Simulation summary

Task: estimate the PBEsol result for a (100)-oriented film of ordered Hf₀.₅Ti₀.₅O₂ (ca. 12 Å thick, in the ordered crystal's own setting, outermost O sites occupied by Te).
Answer: average nearest-neighbor distance ⟨dNN⟩ 1.971 Å, thickness between the outermost atoms 12.60 Å and distance from a substituent to the closest unsubstituted atom of the slab 2.696 Å

Task: estimate the PBE result for a (112̄0)-oriented Sr₂NF surface (space group No. 166) (5.7-Å-thick slab).
Answer: average nearest-neighbor distance ⟨dNN⟩ 2.477 Å, geometric slab thickness excluding atomic radii 3.653 Å and shortest interatomic distance 2.396 Å

Q: What does PBEsol give for a sheet of Sc4Se2Te3S?
A: The average nearest-neighbor distance ⟨dNN⟩ is 2.720 Å, the thickness between the outermost atoms is 6.617 Å, the cell length a is 3.907 Å, the length of lattice vector b is 6.799 Å, the average distance d_avg from Te to the 3 nearest atoms is 2.839 Å and the average distance d_avg from S to the 3 nearest atoms is 2.779 Å.

Q: What does PBE give for a (110)-oriented Au₄V surface (space group No. 87) (9.2-Å-thick slab)?
A: The average nearest-neighbor distance ⟨dNN⟩ is 2.792 Å, the geometric slab thickness excluding atomic radii is 8.107 Å and the shortest interatomic distance is 2.747 Å.

Task: estimate the r²SCAN result for a (001)-oriented orthorhombic BaCl₂ surface (space group No. 62) (4.7-Å-thick slab).
Answer: average nearest-neighbor distance ⟨dNN⟩ 3.042 Å, geometric slab thickness excluding atomic radii 3.101 Å and shortest interatomic distance 3.034 Å

Task: estimate the PBE+D3(BJ) result for a sheet of MnS2 (space group P-1) (1 layer).
Answer: average nearest-neighbor distance ⟨dNN⟩ 2.214 Å, thickness between the outermost atoms 3.241 Å, cell length a 6.026 Å and length of lattice vector b 6.136 Å

Q: What does PBEsol give for a (010)-oriented orthorhombic PtGe surface (5.5-Å-thick slab)?
A: The average nearest-neighbor distance ⟨dNN⟩ is 2.461 Å, the geometric slab thickness excluding atomic radii is 3.711 Å and the shortest interatomic distance is 2.439 Å.

Q: What does PBEsol give for a (100)-oriented ordered W₀.₄Mo₀.₆ surface (space group No. 12) (19.2-Å-thick slab)?
A: The average nearest-neighbor distance ⟨dNN⟩ is 2.644 Å, the geometric slab thickness excluding atomic radii is 17.60 Å and the shortest interatomic distance is 2.504 Å.

Task: estimate the PBE result for a (101̄0)-oriented hcp Ru surface (space group No. 194) (9.4-Å-thick slab).
Answer: average nearest-neighbor distance ⟨dNN⟩ 2.623 Å, geometric slab thickness excluding atomic radii 7.610 Å and shortest interatomic distance 2.607 Å

Q: What does PBE give for a (110)-oriented Heusler SnCo₂Ti surface (8.6-Å-thick slab)?
A: The average nearest-neighbor distance ⟨dNN⟩ is 2.482 Å, the geometric slab thickness excluding atomic radii is 6.986 Å and the shortest interatomic distance is 2.395 Å.

Task: estimate the r²SCAN result for a (100)-oriented TlSe-type InTlS₂ surface (15.5-Å-thick slab).
Answer: average nearest-neighbor distance ⟨dNN⟩ 2.695 Å, geometric slab thickness excluding atomic radii 14.32 Å and shortest interatomic distance 2.466 Å

Q: What does r²SCAN give for a (001)-oriented AlMoB MAB phase surface (6.2-Å-thick slab)?
A: The average nearest-neighbor distance ⟨dNN⟩ is 2.157 Å, the geometric slab thickness excluding atomic radii is 4.771 Å and the shortest interatomic distance is 1.761 Å.

Q: What does r²SCAN give for a (110)-oriented cubic GaSb surface (6.6-Å-thick slab)?
A: The average nearest-neighbor distance ⟨dNN⟩ is 2.650 Å, the geometric slab thickness excluding atomic radii is 4.854 Å and the shortest interatomic distance is 2.639 Å.

Q: What does PBE give for a (100)-oriented FeMnLaGe₂ surface (space group No. 119) (8.2-Å-thick slab)?
A: The average nearest-neighbor distance ⟨dNN⟩ is 2.498 Å, the geometric slab thickness excluding atomic radii is 6.510 Å and the shortest interatomic distance is 2.339 Å.

Q: What does PBEsol give for a (101̄0)-oriented BiIn₂Te₃ surface (space group No. 164) (11.5-Å-thick slab)?
A: The average nearest-neighbor distance ⟨dNN⟩ is 2.992 Å, the geometric slab thickness excluding atomic radii is 10.02 Å and the shortest interatomic distance is 2.899 Å.

Q: What does PBEsol give for the (001) surface of Al4SiO8 (space group C2/m) (14.8 Å film)?
A: The average nearest-neighbor distance ⟨dNN⟩ is 1.769 Å, the geometric slab thickness excluding atomic radii is 14.08 Å and the shortest interatomic distance is 1.724 Å.

Task: estimate the PBE result for a (110)-oriented half-Heusler ZnLiP surface (18.3-Å-thick slab).
Answer: average nearest-neighbor distance ⟨dNN⟩ 2.459 Å, geometric slab thickness excluding atomic radii 16.64 Å and shortest interatomic distance 2.365 Å

Q: What does PBEsol give for a (112̄0)-oriented TiO surface (space group No. 187) (5.6-Å-thick slab)?
A: The average nearest-neighbor distance ⟨dNN⟩ is 2.026 Å, the geometric slab thickness excluding atomic radii is 3.970 Å and the shortest interatomic distance is 1.974 Å.

Task: estimate the r²SCAN result for the (10-10) surface of Cd5MgS5Se (space group P31m) (6.2 Å film).
Answer: average nearest-neighbor distance ⟨dNN⟩ 2.473 Å, geometric slab thickness excluding atomic radii 4.452 Å and shortest interatomic distance 2.442 Å

Task: estimate the PBE result for the (110) surface of BaSi2 (space group I41/amd) (6.6 Å film).
Answer: average nearest-neighbor distance ⟨dNN⟩ 2.678 Å, geometric slab thickness excluding atomic radii 5.147 Å and shortest interatomic distance 2.312 Å

Q: What does PBEsol give for a (010)-oriented ordered PdSi₀.₅Ge₀.₅ surface (space group No. 26) (6.2-Å-thick slab)?
A: The average nearest-neighbor distance ⟨dNN⟩ is 2.412 Å, the geometric slab thickness excluding atomic radii is 4.966 Å and the shortest interatomic distance is 2.342 Å.

Task: estimate the PBEsol result for a (100)-oriented film of Ga₂Ta₃ (approx. thickness 10 Å, B instead of the outermost Ga).
Answer: average nearest-neighbor distance ⟨dNN⟩ 2.437 Å, thickness between the outermost atoms 8.774 Å and distance from a substituent to the closest unsubstituted atom of the slab 2.152 Å

Task: estimate the PBE+D3(BJ) result for a 2D form of BiSbS₃ (space group No. 160) (1L).
Answer: average nearest-neighbor distance ⟨dNN⟩ 2.734 Å, thickness between the outermost atoms 6.579 Å and cell length a 3.934 Å

Q: What does PBEsol give for a (110)-oriented PdCoFe₂ surface (space group No. 123) (7.6-Å-thick slab)?
A: The average nearest-neighbor distance ⟨dNN⟩ is 2.423 Å, the geometric slab thickness excluding atomic radii is 5.786 Å and the shortest interatomic distance is 2.341 Å.

Task: estimate the PBE result for a (001)-oriented PdSi surface (space group No. 198) (9.8-Å-thick slab).
Answer: average nearest-neighbor distance ⟨dNN⟩ 2.493 Å, geometric slab thickness excluding atomic radii 8.072 Å and shortest interatomic distance 2.418 Å

Task: estimate the PBEsol result for the (010) surface of PtPdSe4 (space group P21/c) (8.9 Å film).
Answer: average nearest-neighbor distance ⟨dNN⟩ 2.385 Å, geometric slab thickness excluding atomic radii 7.741 Å and shortest interatomic distance 2.366 Å

Task: estimate the PBE result for a (110)-oriented ordered In₀.₅Al₀.₅N surface (space group No. 122) (6.7-Å-thick slab).
Answer: average nearest-neighbor distance ⟨dNN⟩ 1.914 Å, geometric slab thickness excluding atomic radii 5.389 Å and shortest interatomic distance 1.808 Å

Q: What does PBE give for the (11-20) surface of CdHgBeTe3 (space group P3m1) (4.5 Å film)?
A: The average nearest-neighbor distance ⟨dNN⟩ is 2.587 Å, the geometric slab thickness excluding atomic radii is 3.065 Å and the shortest interatomic distance is 2.371 Å.

Task: estimate the PBE result for a (110)-oriented B2 AlRu surface (space group No. 221) (4.2-Å-thick slab).
Answer: average nearest-neighbor distance ⟨dNN⟩ 2.576 Å, geometric slab thickness excluding atomic radii 2.103 Å and shortest interatomic distance 2.576 Å

Task: estimate the PBEsol result for the (010) surface of Sr2CN2Cl2 (space group C2/m) (10.6 Å film).
Answer: average nearest-neighbor distance ⟨dNN⟩ 2.080 Å, geometric slab thickness excluding atomic radii 8.733 Å and shortest interatomic distance 1.234 Å

Task: estimate the PBE result for a sheet of Ga2TeS.
Answer: average nearest-neighbor distance ⟨dNN⟩ 2.451 Å, thickness between the outermost atoms 5.268 Å, cell length a 3.895 Å, length of lattice vector b 6.673 Å, average distance d_avg from S to the 3 nearest atoms 2.399 Å and average distance d_avg from Te to the 3 nearest atoms 2.671 Å

Q: What does PBEsol give for the (11-20) surface of NiTeSe (space group P3m1) (5.5 Å film)?
A: The average nearest-neighbor distance ⟨dNN⟩ is 2.358 Å, the geometric slab thickness excluding atomic radii is 3.753 Å and the shortest interatomic distance is 2.293 Å.